Simulation summary

H at the coherent Cu(111)/bilayer h-BN interface, one solute atom per 0.66 nm², matched at 1:1 surface cells, rotated by 0°, BN strained by 0.7% and 0.7%
functional: r2SCAN+rVV10
remark: not checked against measurements; an idealized interface, with no sites tried inside the BN
impurity segregation energy at the preferred site with respect to an interstitial position in bulk Cu (negative = exothermic): -0.63 eV

B segregant at the Ta-terminated Cu(111)/WC-type TaN(0001) coincidence interface, one solute atom per 0.66 nm², matched at 4:3 surface cells, rotated by 30°, TaN strained by -0.6% and -0.6%
functional: PBEsol
remark: not checked against measurements; an idealized interface, with no sites tried inside the TaN
impurity segregation energy at the preferred site with respect to an interstitial position in bulk Cu (negative = exothermic): -1.41 eV

H at the Σ5 (001) twist GB in fcc Cu, one solute atom per 0.64 nm²
functional: RPBE
remark: the same calculation in r2SCAN missed its lab check
impurity segregation energy at the preferred site with respect to an interstitial position in bulk Cu (negative = exothermic): -0.15 eV